crystal  space group  system  theory  remark  result  observed
orthorhombic HfTiSiGe  Pmmm  Ga incorporated on the Ge sublattice, dopant: Ga, 25%  DFT (PBE)  -  DOS within ~0.4 eV of E_F 0.556 states/eV per atom  -
cubic NbC  -  (001)-oriented surface, thickness t = 9.0 Å  DFT (PBE)  -  work function 3.59 eV  NbC (Fm-3m): work function = 4.02 eV (298 K)
WC-type NbN  P6̄m2  (112̄0)-oriented surface, thickness t = 8.8 Å  DFT (PBEsol)  -  work function 4.14 eV  NbN (phase not stated): work function = 3.92 eV
In₄Ga₂SeS₅  -  atomically thin sheet  DFT (PBE)  -  mean nearest-neighbour (NN) spacing 2.485 Å; thickness t measured between outermost atomic centres 5.170 Å; a 3.844 Å; length of lattice vector b 20.00 Å; average distance from Se to its 3 nearest neighbors 2.513 Å; average distance from S to its 3 nearest neighbors 2.511 Å  -
orthorhombic Y₂Sc₄AlGaN₈  Cmmm  -  HSE06 hybrid DFT  doubtful: it includes the strain energy of another functional's geometry  ΔE_mix vs. I4/mmm YSc₂AlN₄ and I4/mmm YSc₂GaN₄ -2.798 meV per atom  -
tetragonal HfO₂  P4₂/nmc  (100)-oriented surface, thickness t = 3.5 Å  DFT-LDA  -  electron affinity (EA) 2.57 eV  HfO2 (phase not stated): electron affinity = 2.5 eV
ZrSn3Se8  P-3m1  sheet, 2 layers  revTPSS  -  ionization energy 6.15 eV  -
orthorhombic WMoSe₄  Pmmn  atomically thin sheet, 1L nanosheet  GLLB-SC  doubtful  electron effective mass 0.48 m0  -